Simulation summary

| formula | space group | case | theory | remark | result |
|---|---|---|---|---|---|
| intermetallic LaIn₂ | Imma | - | r2SCAN meta-GGA | - | Drude ħω_p (rms average over x, y and z) 2.778 eV; ρ0λ averaged over transport directions 22.11 10⁻¹⁶ Ω m² |
| intermetallic ScNb₂Ru₃ | P4/mmm | - | r2SCAN meta-GGA | - | Drude ħω_p (rms average over x, y and z) 3.837 eV; unscreened plasma energy in the basal plane 4.378 eV; intraband plasma frequency ωp (E ∥ c) 2.412 eV; ρ0λ averaged over transport directions 14.50 10⁻¹⁶ Ω m²; (ρλ)_ab 11.18 10⁻¹⁶ Ω m²; (ρλ)_c 35.71 10⁻¹⁶ Ω m² |
| Ca₂Pd₂Si (calcium palladium silicide) | Immm | keeping the La₂Pd₂Si lattice | DFT (PBEsol) | - | Drude ħω_p (rms average over x, y and z) 4.588 eV; ρ0λ averaged over transport directions 15.17 10⁻¹⁶ Ω m² |
| intermetallic AgCu₅ | P6̄2m | keeping the AgZn₅ lattice | DFT (PBEsol) | doubtful: a control may not isolate what it is meant to, or may not be quite as described | Drude ħω_p (rms average over x, y and z) 7.460 eV; unscreened plasma energy in the basal plane 7.467 eV; intraband plasma frequency ωp (E ∥ c) 7.444 eV; ρ0λ averaged over transport directions 8.367 10⁻¹⁶ Ω m²; (ρλ)_ab 8.121 10⁻¹⁶ Ω m²; (ρλ)_c 8.906 10⁻¹⁶ Ω m² |